Computed values

At the r²SCAN+rVV10 level, the band of the rock of CH3 bonded to N (the 3rd highest in wavenumber of 3 such; 6 modes per cell) at the reacting site after the step O-H* + Hf(NMe2)4 → O-Hf(NMe2)3* + HNMe2 on Si0.5Ge0.5(100), with OH on each dimer's Si and H on its Ge, on alternate sides of the row (1.2 nm² surface cell) (remark: one random arrangement of the alloy; the product may have lower forms) shows an intensity-weighted harmonic frequency ΣI_iω_i/ΣI_i of 1084 cm-1 and a harmonic band position after H → D exchange of 833 cm-1. According to r²SCAN-D4/SMD//B3LYP-D4, water-induced Si–O bond scission in aqueous Si(OSiH3)F2-OSiH3 (a molecular model of SiO2) (no added explicit waters, c(etchant) = 1 mol dm⁻³, adduct-free direct pathway) (remark: this method missed its lab check) has a free energy of the pre-reaction complex with respect to the isolated reactants at 25 °C of 12.9 kJ mol⁻¹, a free-energy level of the transition state relative to the separated reactants, Si-O bond making with Si-O scission and H transfer, 25 °C of 117.3 kJ mol⁻¹ and a product-complex free energy at 25 °C, referenced to the free reactants of 24.4 kJ mol⁻¹. According to HSE06-D3(BJ)//r²SCAN+rVV10, the etch step (*O)3SiF + CF2(g) → (*O)2SiF-CF2-*O (CF2 inserting into the Si-O back bond) on amorphous SiO2 slab terminated with OH at an areal density of 4.1 nm⁻² (before the step the site Si has bonds of 1.58 (to F) and 1.60, 1.61 and 1.63 Å (to O), of which the 1.60 Å one breaks, 1.45 nm² slab cell) (remark: not checked against measurements; one patch of a glass that a learned potential made; one site of one small amorphous model; the reference surface relaxed to a lower form; the surface is metastable, as it has a lower form) has a reactant adsorption energy (negative if bound) of -0.13 eV, a ΔE (separated reactants → product) of -0.44 eV and a reaction energy from separated reactants to product at the most favorable site found of -1.59 eV. According to LC-ωPBE-D3(BJ)/SMD//B3LYP-D4, water-induced Si–O bond scission in aqueous Si(OH)F2-OSiH3 (a molecular model of SiO2) (1 extra explicit H2O, pure water with no added etchant, stepwise via adduct) (remark: this method missed its lab check) has a free energy of the pre-reaction complex with respect to the isolated reactants at 25 °C of 10.3 kJ mol⁻¹, a ΔG‡(TS1) vs. separated reactants (Si–O formation, 25 °C) of 31.2 kJ mol⁻¹, a relative free energy ΔG of the adduct IM1 at 25 °C (separated reactants taken as zero) of 27.9 kJ mol⁻¹, a TS2 free energy referenced to the free reactants (H-transfer step, T = 25 °C) of 65.5 kJ mol⁻¹, a ΔG of the second intermediate vs. separated reactants (adduct, 25 °C) of 55.7 kJ mol⁻¹ and a relative Gibbs energy of intermediate 3 (adduct, 25 °C, separated reactants = 0) of 42.1 kJ mol⁻¹. According to GGA-PBEsol, a Ni_i center in α-gallium mononitride (charge-neutral) (remark: rough, as an atom is too loosely held to be harmonic) has a Ni–N stretching force constant for the 2 nearest N atoms among the neighbors of Ni and of its initial site of 10.6 eV/Å², a stretching constant k(Ni–Ga) for the nearest Ga among atoms neighboring Ni or its starting site of 16.1 eV/Å², a Ni–N bond-stretching force constant (3rd closest N atom among the neighbours of Ni and of its original site) of 2.4 eV/Å², a Ni–Ga bond-stretching force constant k (2nd–3rd closest Ga among the neighbours of Ni and of its original site) of 6.3 eV/Å² and a Ni–Ga bond-stretching force constant (4th to 5th closest Ga atoms among the neighbours of Ni and of its original site) of 3.1 eV/Å². At the r²SCAN + transition-state theory with a kT/h prefactor level, a near-interface V_O at the 4H-SiC(0001)/Al2O3 interface (5.4 Å into the amorphous Al2O3 from interface 1, the Si face, (0001), of 4H-SiC against Al2O3, total charge +1, reaction: H in the O vacancy → the vacancy + H on a nearby anion) (remark: one path at one site in one model; the products have a lower arrangement; not checked against measurements) shows a zero-point-corrected log10 of the reverse reaction rate in s⁻¹ at 125 °C of -0.5 and a zero-point-corrected log10 of the reverse reaction rate in s⁻¹ at 400 °C of 5.2. At the r2SCAN meta-GGA level, Sc on Pb's site in Pb2ZrTiO6 (space group R3m) (on the 3a site with 9 O neighbours at a mean 2.77 Å) shows a d_min(Sc–O), q = +1 of 2.03 Å and a displacement of Sc from the lattice site in charge state +1 of 0.82 Å. According to r²SCAN+rVV10, a short-circuited TaC(001)/Hf0.5Zr0.5O2(001)/TaC(001) heterostructure with Hf0.5Zr0.5O2 in the polar orthorhombic phase (Pca2_1) (8 cation layers, ordered alloy, rock-salt TaC strained to match the film, abrupt interfaces, single domain, polarization referenced to cubic fluorite) (remark: this method missed its lab check; the electrode is strained by up to 5.3%; includes any change in the interface's bonding) has a Δφ_Bn on switching P from pointing toward the electrode to pointing away from it of 1.54 eV and an effective electrode screening length (λ_eff) of 0.187 Å. According to TASK on r²SCAN geometries, diamond (space group Fd-3m) doped with 1.56 at.% substitutional thallium on carbon sites (2.8×10²¹ atoms/cm³) (regularly spaced neutral dopants, constrained to the pristine r2SCAN cell, no SO coupling) (remark: not checked against measurements; the valence band edge is ill-defined) has a theoretical Tl p in-gap level position (minority spin, mean) relative to the valence band maximum of 0.88 eV, a theoretical bottom of the minority-spin Tl p level in the gap above the valence band edge of 0.40 eV, a theoretical upper edge of the minority-spin Tl p in-gap level relative to the VBM of 1.22 eV, a minority-spin in-gap Tl p level occupation of 80 % and a percentage of the minority-spin Tl p in-gap level residing on the Tl atom of 27 %. According to ωB97X-D3(BJ), the protolytic elimination of HF from IrF5I + HI to form IrF4I2 in the gas phase (remark: a species has a lower, rearranged form) has a length of the newly formed Ir–I bond in the first product of 2.55 Å, a first-product Mayer bond order for the newly created Ir–I bond of 0.87 and a Hirshfeld charge of Ir in the first product of 0.41 e. At the HSE06 ΔSCF on r²SCAN+rVV10 geometries level, a C atom (bonded to 3 H and Si; one of 3 alike) of intact adsorbed SiMe3(NMe2) on bare 4H-SiC(11-20) (coverage 0.93 per nm²) (remark: its lab check passed, but had no case like this; at best metastable, as a reacted form is lower) shows a C 1s binding energy (referenced to the vacuum level of the adsorbate-free surface, calibrated to one measured line) of 289.96 eV and an E_B(C 1s) − E_B(substrate C 1s) of 2.06 eV. At the ωB97X-D3(BJ) level, the gas-phase ligand exchange IrH3F3 + BH3 → IrH4F2 + BH2F shows an interatomic distance R(B-F) of the newly created bond in the second product of 1.32 Å, a second-product Mayer bond order for the newly created B–F bond of 1.21 and a Hirshfeld charge of the boron atom in the second product of 0.26 e. At the HSE06-D3(BJ)//r²SCAN+rVV10 level, the reaction O-H* + Ti(NMe2)4 → O-Ti(NMe2)3* + HNMe2 (first ligand exchange) on bixbyite In2O3(111) with a bridging hydroxyl coverage of 3.4 OH/nm² (1.78 nm² supercell) (remark: r2SCAN+rVV10 missed its lab check on barriers; a barrierless path may exist; a lower path may exist; other bonds change too) shows an energy barrier measured from the adsorbed state of 0.34 eV, an apparent barrier referenced to separated reactants of -1.35 eV, a reverse activation energy from the adsorbed products of 1.26 eV and an energetic span δE, max(E_j − E_i) with state j after state i, desorption included of 0.55 eV. According to DD-RSH-CAM, a Cr_i center in monoclinic Al7GaN8 (space group #8) (ordered alloy) (remark: a lower state may be missing; less sure for a partly filled d or f shell; this method missed its lab check) has an ε(-1/0) − E_v of 5.38 eV and an E_c − ε(-1/0) of 0.61 eV. According to rev-vdW-DF2, the reaction HI* → H* + I* on Rh(111) precovered with 1.9 (Cp) per nm² (supercell area of 1.57 nm²) (remark: the saddle is mainly another motion than the bond's breaking) has a breaking I-H bond distance at the TS of 1.67 Å, an imaginary frequency of the transition state (magnitude, rigid slab) of 118 cm-1, a net Bader charge of the adsorbate at the transition state of 0.12 e and a ZPE correction to the forward barrier of -0.01 eV. At the r²SCAN+rVV10 level, 2H-MoTe2:Se (P63/mmc, 6.25% Te-site substitution, [Se] = 1.6×10²¹ cm⁻³) (regular array of neutral impurities in a bulk layered crystal clamped at its undoped r2SCAN+rVV10 lattice) (remark: not checked against measurements) shows a mean linear strain ε_lin if the fixed-cell constraint were released of -0.364 %, a Δc/c upon cell relaxation of -0.195 %, an eigenstrain perpendicular to the c axis of -0.449 %, a Δa/a per unit doping concentration of -2.25 Å³ and a theoretical bandgap shift caused solely by the dopants' lattice strain of 0.002 eV. According to harmonic transition-state theory on optB88-vdW//rev-vdW-DF2, the reaction Ir(hfac)(CO)2* → Ir(CO)2* + hfac* on Ir(111) precovered with 4.3 C2H5 per nm² (1.61 nm² cell, hfac: hexafluoroacetylacetonate) (remark: the same calculation in rev-vdW-DF2 missed its lab check on clean surfaces' barriers; the barrier may be too high, as the path starts above the reactants' lowest state; any barrier to entering the layer is left out; may be too fast, as any rise to the separated fragments isn't counted) has a log10 of the reactive sticking coefficient at 300 °C, neglecting site blocking by the layer of -9.7. At the HSE06 hybrid DFT level, an Os_Al center in corundum (aluminum(III) oxide) (ground-state configuration in each charge state) (remark: not checked against measurements) shows a change in defect formation energy at -1.5% volumetric strain under hydrostatic deformation, charge state -1, Fermi level at the VBM of 218 meV, a change in defect formation energy at +1.5% volumetric strain under hydrostatic deformation, charge state -1, Fermi level at the VBM of -210 meV, an E_form(ε_biax = -2%) − E_form(ε_biax = 0), (001) plane, q = -1, E_F = E_V of 342 meV, an E_form(ε_biax = +2%) − E_form(ε_biax = 0), (001) plane, q = -1, E_F = E_V of -634 meV, a formation energy at -1% strain under [100] uniaxial stress relative to the unstrained crystal, charge state -1, energetically most favourable orientation, Fermi level at the valence band maximum of 63 meV and a formation energy at +1% strain under [100] uniaxial stress relative to the unstrained crystal, charge state -1, energetically most favourable orientation, Fermi level at the valence band maximum of -110 meV. At the r2SCAN meta-GGA level, a Si vacancy with added 2 H near the interface of pseudomorphic Si0.75Ge0.25 on Si(001) (3.4 Å into the Si0.75Ge0.25 from interface 1) (remark: one site in one model; a nearby site is lower; a lower state of another sort isn't counted; not checked against measurements) shows a total detachment energy of 2 H to free atoms at unchanged charge state 0 of 6.03 eV, a total detachment energy of 2 H to free atoms at unchanged charge state -1 of 5.97 eV and an E_b relative to 2 isolated H atoms (E_b > 0 if bound), E_F at the valence band maximum of Si0.75Ge0.25 of 6.03 eV. At the PBEsol ΔSCF on r²SCAN geometries level, the In_Cd-H_i complex in zincblende cadmium(II) telluride (space group #216) (charge 0, atom: Te with 1 In at 2.83 Å and 3 Cd at 2.86 to 2.87 Å, 2.8 Å from the defect) (remark: such values missed their lab check, which had only other elements) shows a binding-energy shift of the Te 3d photoemission peak from its position in the defect-free material of 0.06 eV. At the TASK level, near-interface N vacancy in SiO2/GaN(1-100) (in the GaN, 0.5 Å away from interface 1, site bonded to 3 gallium and 1 silicon atoms) (remark: one site in one model; includes a wider rearrangement of the stack; the carrier is trapped on other atoms nearby; the same calculation in HSE06 missed its lab check) shows a (+1/0) charge transition level above the VBM of GaN of 2.40 eV and a (0/-1) charge transition level above the VBM of GaN of 2.09 eV. At the r2SCAN meta-GGA level, H-decorated N_Si near the (001) Si–HfO2 interface (8.2 Å inside the Si from interface 2, where its bottom (001) surface meets HfO2) (remark: one site in one model; one charge is only metastable; the passivant doesn't stay bonded at the defect; the same calculation in HSE06 missed its lab check) shows a defect level (+1/0) above E_V of silicon of -0.53 eV. According to r²SCAN molecular dynamics, the recoil ejection of W from the surface of initially clean W(110) surface with O at a coverage of 4.7 × 10¹⁴ cm⁻² (one trajectory following a 12.58 eV push of W directly away from the surface along its normal, 10 W-W and 2 W-O bonds holding it, 1.15 Å beneath the uppermost atom, 0.85 nm² cell at 0 K) has a ΔE_pot at 15.43 fs of 1.57 eV, a ΔE_pot at 32.27 fs of 3.33 eV, a ΔE_pot at 47.24 fs of 4.71 eV, a ΔE_pot at 68.24 fs of 6.14 eV, a ΔE_pot at 89.24 fs of 7.62 eV and a ΔE_pot at 116.24 fs of 9.44 eV. According to RPBE on r²SCAN geometries, vacancy-assisted Re migration in cubic RuTi (space group #221) (substitutional on the Ti site, paired with V_Ti) (remark: not checked against measurements; may not be converged with the cell's size) has a solute–vacancy binding enthalpy at 0 K (positive when the pair is bound) of 0.29 eV.